At the DFT-r2SCAN level, tetragonal In2Ge2O7 (space group #96) shows a formation energy from the elements of -1.8 eV/atom.
At the SevenNet-0 (machine-learned potential) level, monoclinic Ni3Ir7 (space group #12) (remark: without LO-TO splitting) shows a maximum zone-center phonon frequency (no LO-TO splitting) of 203 1/cm.
At the DFT-PBEsol level, rhombohedral InAg2RhLa4 (space group #166) (+2% (0001) biaxial strain) shows a computed E_gap of 0.0 eV.
According to DFT-PBEsol, monoclinic PtNiTe10 (space group #12) (-1% (001) biaxial strain) has a DOS near EF (about ±0.4 eV) of 0.429 states/eV per atom, a total energy per atom referenced to zero strain of 1.450 meV/atom and a ⟨σ∥⟩ (tension positive) of -0.904 GPa.
According to MACE-MPA-0 (machine-learned potential), tetragonal CdAuY4 (space group #123) has a formation energy from the elements of -0.4 eV/atom.
According to DFT-r2SCAN, Lu2OS2 (space group P21/c) (at 5 GPa) has an atomic volume of 17 Å3/atom.
At the rVV10 level, monoclinic SiF4 (space group #15) (remark: doubtful: two programs disagree under rVV10) shows a direction-averaged hole mass mh (harmonic mean) of 7.027 m₀.
At the SevenNet-0 (machine-learned potential) level, monoclinic MgSnPbSe3 (space group #11) shows a G_VRH of 10.66 GPa, a Young's modulus E in the Hill approximation of 27.82 GPa, a VRH Poisson's ratio of 0.304, a longitudinal sound velocity vl (polycrystalline) of 2.649 km/s, a polycrystalline transverse sound velocity of 1.405 km/s and a Debye characteristic temperature from elastic data of 150.3 K.